DFT results

r2SCAN molecular dynamics run on rearranged form of amorphous Si3N4 with NH2 and NH, then modified (added HF: 3.4 per nm²), recoil ejection of SiF(NH2) from the surface, kick along the outward normal to the group SiF(NH2) as a whole, which has 2 Si-N bonds to the surface and whose Si lies 2.02 Å below the highest atom, 1.16 nm² cell at 0 K (remark: not checked against measurements; a learned potential made the glass; the threshold for a recoil of one of its atoms alone could be quite different) finished: Eth for recoil ejection = 14.2 eV, ratio of threshold recoil energy to frozen-atom removal energy = 1.66
r2SCAN molecular dynamics run on H-capped Si(111) (one H per first-layer Si) functionalized with 2.6 I per nm² by displacement of H, recoil ejection of SiI from the surface, whole SiI group kicked along the outward surface normal, 3 Si–Si bonds to the surface, group's Si atom 2.48 Å below the topmost atom, 1.15 nm² cell, 0 K (remark: this method missed its lab check on differences between elements' cohesive energies; a weaker kick already tears the group apart; the threshold for a recoil of one of its atoms alone could be quite different) finished: threshold recoil energy (at which the Si leaves as Si) = 28.4 eV